Simulation summary

amorphous InGaZnO₄ with a low mass density of 5.53 g cm⁻³, In atom (bonded to 6 O at 2.11 to 2.25 Å), no defects, quench #7 by LAK on r²SCAN geometries (remark: such values missed their lab check, which had only other elements; a learned potential made the glass) => quadrupole coupling C_Q of ¹¹⁵In -109 MHz